pyrochlore La2Zr2O7(110)/zinc-blende ZnTe(110) heterojunction by r2SCAN+rVV10 with HSE06 band edges => valence offset (film less substrate) -2.31 eV, conduction offset (film less substrate) 1.20 eV
cubic Si(100) with a rhombohedral LiRhO2(10-14) overlayer, lattice match 2 by r2SCAN+rVV10 => work of separation 2.55 J/m², shortest distance across 1.66 Å, interface dipole -0.740 eV
P6/mmm HfB2(0001) on F-43m HoAuSn(110) by r2SCAN+rVV10 with HSE06 band edges (remark: this method failed a lab check: a barrier's change between two metals on one substrate; 4f levels left out) => electron barrier 0.0695 eV, hole barrier -0.0293 eV
1L-HfS2/TaC(100) by r2SCAN+rVV10 => unrelaxed work of separation 1.07 J/m², spacing 2.71 Å, work function of the contact 3.68 eV, change of vacuum level on adding the sheet 1.34 eV